| Crystal | Space group | Method | Theoretical bandgap [eV] |
|---|---|---|---|
| W-Ir-Rh-Al compound W2IrRh3Al2 | Cmmm, no. 65 | AM05 | 0.00 |